rev-vdW-DF2 run on intermetallic CoPtNi6 (space group P-6m2, hexagonal) finished: density of states N(E) averaged over approximately EF ± 0.4 eV = 1.540 states/eV per atom, DOS spin polarization near EF = -64.51 %, largest local magnetic moment (spin contribution) = 1.840 μ_B
EV93 run on Cu5Sb (space group C2/m), (010) surface, 7.5 Å film finished: calculated energy band gap = 0.00 eV
optB88-vdW run on intermetallic LaPd6Cu6 (space group C2/m, monoclinic), neutral point defect N_{i}, relative to the pure elements, supercell of 26 atoms (remark: doubtful: it includes the strain energy of another functional's geometry) finished: formation enthalpy = 1.39 eV
optB88-vdW run on La2Ir2Ni (space group C2/m), neutral Ir vacancy, 30-atom cell finished: density of states N(E) averaged over approximately EF ± 0.4 eV = 0.722 states/eV per atom